Calculated properties

- HfLiPbRh in #216: r2SCAN energy of formation -0.54 eV per atom
- BaSrCdF6 in Imm2: GAM (remark: doubtful: it includes the strain energy of another functional's geometry) energy of formation -3.35 eV per atom
- TaSn2 in I4/mcm: HSE06 energy of formation -0.02 eV per atom
- ordered Sr0.5Ca0.5C2N2S2 in #5: PET-OMAD-S (machine-learned potential) energy of formation -0.45 eV per atom
- ordered Cd0.25Zn0.75S in #25: PBEsol energy of formation -0.77 eV per atom
- Ga5AlN6 in P3m1: HSE06 (remark: doubtful: it includes the strain energy of another functional's geometry) energy of formation -0.70 eV per atom
- HfNV2 in #129: r2SCAN energy of formation -0.97 eV per atom
- Co2SiZn2 in #164: PBEsol energy of formation -0.23 eV per atom
- Au4BaLaPd6 in #71: HSE06 energy of formation -0.64 eV per atom
- SSeSi in #14: SCAN (remark: doubtful: it includes the strain energy of another functional's geometry) energy of formation -0.63 eV per atom
- AlFe4Mn2Sn5 in #71: PBEsol energy of formation -0.07 eV per atom
- Zr4W4Al3Ga in Amm2: r2SCAN energy of formation -0.29 eV per atom
- bismuth selenochloride in #156: r2SCAN+D3(BJ) energy of formation -0.79 eV per atom
- Y2Ni2Si in Immm: HSE06 (remark: doubtful: it includes the strain energy of another functional's geometry) energy of formation -0.69 eV per atom
- VMnGa in I4mm: MACE-MPA-0 (machine-learned potential) energy of formation -0.25 eV per atom
- Ba2O6SeZn in #225: r2SCAN energy of formation -1.93 eV per atom
- PdAgNiSn2 in P3m1: SevenNet-0 (machine-learned potential) energy of formation -0.23 eV per atom
- ordered Zn0.2Cd0.8Se0.2Te0.8 in #44: r2SCAN energy of formation -0.59 eV per atom
- AsP2S3Sc6 in #12: PET-MAD-S 1.6 (machine-learned potential) energy of formation -1.93 eV per atom
- Cl6NaRb2Tl in #148: r2SCAN+SOC energy of formation -1.71 eV per atom
- FeIr3 in #10: LDA (remark: doubtful: it includes the strain energy of another functional's geometry) energy of formation -0.01 eV per atom
- Pb2VO4 in I4/mmm: PBEsol energy of formation -1.65 eV per atom
- PtAu2 in I4/mmm: HSE06 (remark: doubtful: it includes the strain energy of another functional's geometry) energy of formation 0.02 eV per atom
- HfN3VZr in #186: r2SCAN energy of formation -1.52 eV per atom